Computed values

Calculations on the BiAu3(NO2)4(NO3)16 (01-1) surface (P-1, no. 2) with r2SCAN+rVV10 yield a surface energy γ of 0.20 J m-2.
Calculations on the tetragonal Sr2NiWO6 (001) surface with r2SCAN+U+rVV10 yield a surface energy γ of 1.54 J m-2.
With r2SCAN, we obtain for the ZrNbCo4 (331) surface (F-43m, no. 216) a surface energy γ of 2.50 J m-2.
Calculations on the CaZr3N4 (001) surface (I4/mmm, no. 139) with r2SCAN+rVV10 yield a surface energy γ of 1.58 J m-2.